Formula, Symmetry, System, Method, Result
VAl2, No. 70, "Ge atom occupying an Al lattice site (Ge_Al) (next to 8 Al and 4 V), substituted fraction x = 1/32", r2SCAN, lattice parameter along the a axis 5.397 Å; lattice parameter b 5.397 Å; lattice parameter c 23.70 Å; average distance from the impurity site to the 12 nearest atoms 2.719 Å; per-atom volume change ΔV/V_0 0.033 %
pyrite-type palladium pernitride, -, "Cu atom occupying a Pd lattice site (CuPd), substituted fraction x = 1/16", r2SCAN, lattice parameter along the a axis 5.011 Å; average distance from the impurity site to the 6 nearest atoms 2.172 Å; per-atom volume change ΔV/V_0 -0.339 %